DFT results

When a neutral Fe vacancy in Sr2FeNiO6 (space group Fm-3m) (40-atom cell) is calculated with PBEsol (remark: doubtful), the total spin moment per cell is 15.72 Bohr magnetons.
We ran AM05 on Cl substituting for O in Sr4IrO6 (space group R-3c) (8.33% Cl) and found that its total spin moment per cell is 0.999 Bohr magnetons and its largest atomic spin magnetic moment is 0.505 Bohr magnetons.
When Mo_In in InSb (substituted fraction x = 1/16) is calculated with PBEsol, the total spin moment per cell is 1.074 Bohr magnetons and the largest atomic spin magnetic moment is 0.636 Bohr magnetons.
We ran TASK on Pt_Cd in CdTe (substituted fraction x = 1/16) (remark: doubtful) and found that its total spin moment per cell is 2 Bohr magnetons and its largest atomic spin magnetic moment is 0.732 Bohr magnetons.
When a neutral Ta vacancy (8-fold site) in MgTiTa2O8 (space group C2) (48-atom cell) is calculated with mTASK, the total spin moment per cell is 1 Bohr magnetons and the largest atomic spin magnetic moment is 0.741 Bohr magnetons.
We ran r²SCAN+rVV10 on a neutral Ba vacancy in Ba2ZnReO6 (space group Fm-3m) (40-atom cell) and found that its total spin moment per cell is 1.983 Bohr magnetons and its largest atomic spin magnetic moment is 0.274 Bohr magnetons.
We ran PBEsol on neutral v_O (next to 2 Fe and 1 Sc) in Fe2BiScO6 (space group Amm2) (cell size N_atoms = 30) (remark: not the ground state) and found that its total spin moment per cell is 28 Bohr magnetons and its largest atomic spin magnetic moment is 3.632 Bohr magnetons.
When Si_Ga (site 1 of 3) in Al2Ga3In3P8 (space group Pm) (substituted fraction x = 1/6) is calculated with r²SCAN (remark: doubtful), the total spin moment per cell is 0.445 Bohr magnetons and the largest atomic spin magnetic moment is 0.056 Bohr magnetons.
We ran PBEsol on Ru substituting for Mo in scheelite-type CaMoO4 (space group I41/a) (1 in 4) (remark: doubtful: it relaxed to a cell whose proportions differ from the given one's by over 8%) and found that its total spin moment per cell is 2 Bohr magnetons and its largest atomic spin magnetic moment is 1.053 Bohr magnetons.
When a neutral Cd vacancy (next to 3 S and 1 Se) in Cd5ZnS4Se2 (space group Pmm2) (24-atom cell) is calculated with Hartree-Fock (remark: doubtful: the moment doesn't fit the electron count, so bands are partly filled on this k-mesh), the total spin moment per cell is 1 Bohr magnetons and the largest atomic spin magnetic moment is 0.573 Bohr magnetons.
We ran MS-PBEl on Co_Cu in Al2Cu2SSe3 (space group C2) (x_Co = 25%) and found that its total spin moment per cell is 2 Bohr magnetons and its largest atomic spin magnetic moment is 1.826 Bohr magnetons.
When B_Sn in scrutinyite-type SnO2 (substituted fraction x = 1/8) is calculated with r²SCAN, the total spin moment per cell is 1 Bohr magnetons and the largest atomic spin magnetic moment is 0.557 Bohr magnetons.